Computed values

| crystal | space group | system | method | remark | result |
|---|---|---|---|---|---|
| boron nitride (BN) | F-43m, No. 216 | boron on the nitrogen site, charge 0, spin 1, about Cs symmetry, nucleus: B with 4 N at 1.56 to 1.57 Å, 3.97 Å from the atom with the most spin, mean of 4 alike | HSE | the ground state is unsure | ¹¹B nuclear quadrupole coupling eQV_zz/h 0.14 MHz; N↑ − N↓ in the atom's Voronoi cell 0.013 electrons; PAW-sphere s spin population of the atom 0.002 electrons; p contribution to the site's PAW-sphere spin magnetisation 0.009 electrons |
| 4H-silicon carbide | - | complex formed by a substitutional sulfur impurity at the carbon site and a substitutional boron impurity at the carbon site, 4H polytype, charge 0, spin 1/2, on the hexagonal site of C and the quasi-cubic site of C, about C1 symmetry, nucleus: B with 4 Si at 1.87 to 1.92 Å, part of the defect, 4.82 Å from the atom with the most spin | r²SCAN on HSE06 geometries | probably depends on the cell's size | ¹¹B nuclear quadrupole coupling eQV_zz/h -0.19 MHz; N↑ − N↓ in the atom's Voronoi cell 0.000 electrons |
| w-aluminum nitride | - | complex formed by the nitrogen vacancy and a substitutional boron impurity at the aluminum site, charge 0, spin 1/2, about Cs symmetry, nucleus: B with 3 N at 1.60 to 1.62 Å, part of the defect and with the most spin | r²SCAN on HSE06 geometries | - | ¹¹B nuclear quadrupole coupling eQV_zz/h -0.02 MHz; N↑ − N↓ in the atom's Voronoi cell 0.533 electrons |
| wurtzite gallium nitride | P6_3mc, No. 186 | complex formed by a substitutional manganese impurity at the gallium site and a substitutional boron impurity at the gallium site, charge +1, spin 3/2, about C1 symmetry, nucleus: B with 4 N at 1.65 to 1.67 Å, part of the defect, 3.15 Å from the atom with the most spin | r²SCAN on HSE06 geometries | - | ¹¹B nuclear quadrupole coupling eQV_zz/h 0.18 MHz; N↑ − N↓ in the atom's Voronoi cell 0.018 electrons |